## hydroxylated α-Al2O3(0001), with 15.3 bridging OH per nm², band of the bend of OH bonded to two Al and Hf (mixed with the bend of OH bonded to two Al; the lower in wavenumber of 2 such; 2 modes per cell) at the reacting site before the step O-H* + (O)2HfCl2* → (O)3HfCl* + HCl (earlier: HfCl4 binds at O-H and loses Cl as HCl, then the grafted group loses Cl as HCl to another O-H), 1.4 nm² cell
r2SCAN+rVV10 results
remark: such values missed their lab check in r2SCAN+rVV10
lowest harmonic frequency in the band: 747 cm^-1
highest harmonic frequency in the band: 752 cm^-1

## SiO₂(101) (α-cristobalite, 4.9 single silanols/nm²), band of the rock of CH3 bonded to Si (the highest in wavenumber of 3 such; 3 modes per cell) at the reacting site before the step O-SiMe3* + GaMe3 → O-GaMe2* + SiMe4 (earlier: SiMe3(NMe2) binds at O-H and loses NMe2 as HNMe2), supercell cross-section 1.6 nm²
r2SCAN+rVV10 results
remark: such values missed their lab check in r2SCAN+rVV10
lowest harmonic frequency in the band: 852 cm^-1
highest harmonic frequency in the band: 876 cm^-1
ν̃_harm (E ⊥ surface): 875 cm^-1
harmonic wavenumber for an electric field parallel to the surface: 855 cm^-1

## GaAs(110) with OH and H coadsorbed one per site on all first-layer Ga and As atoms respectively, band of the rock of CH3 bonded to Si (mixed with the antisymmetric Si-C stretch of CH3 bonded to Si; the 2nd highest in wavenumber of 3 such; 2 modes per cell) at the reacting site after the step O-H* + SiMe3(NMe2) → O-SiMe3* + HNMe2, supercell cross-section 1.4 nm²
r2SCAN+rVV10 results
remark: the product may have lower forms
lowest harmonic frequency in the band: 746 cm^-1
highest harmonic frequency in the band: 757 cm^-1

## Si(100)-(2×1), with one H on each dimer atom, band of the antisymmetric Mo-Cl stretch of Cl bonded to Mo (mixed with the motion of the slab's own bonds; 2 modes per cell) at the reacting site after the step Si-H* + MoOCl4 → Si-MoOCl3* + HCl, 1.2 nm² cell
r2SCAN+rVV10 results
remark: the product may have lower forms; less sure, as it couples to atoms that were held
lowest harmonic frequency in the band: 360 cm^-1
highest harmonic frequency in the band: 382 cm^-1